Formula	Symmetry	Case	Functional	Remark	Substitution energy E_sub [eV]
ordered Ga0.375Al0.625As0.875Sb0.125	Cm	Sn_Ga center (site 2 of 3), 1 out of 6	PBEsol	doubtful	1.2
SrZnO2	Pna21	H_O center (site 1 of 2), 1 out of 16	GAM	doubtful: it includes the strain energy of another functional's geometry	5.1
Ge	P43212	Sn_Ge center (site 1 of 2), 1 out of 48	HSE06	doubtful: it includes the strain energy of another functional's geometry	0.4
Rh7Ni2	P-31m	Co substituting for Ni, 1 in 6	r²SCAN	-	-0.1
PtPd3In4	R3	Co_Pd center, 1 out of 12	PBEsol	-	1.8
Bi2OS2	Cmme	As_S center (4-fold site), 1 out of 12	HSE06+D3(BJ)	doubtful: it includes the strain energy of another functional's geometry	1.9
211 MAX phase Ta2AlC	-	In_Ta center, 1 out of 16	vdW-DF-cx	doubtful: it includes the strain energy of another functional's geometry	3.6
SrGeOSe2	P212121	La_Sr center, 1 out of 8	r²SCAN	-	0.5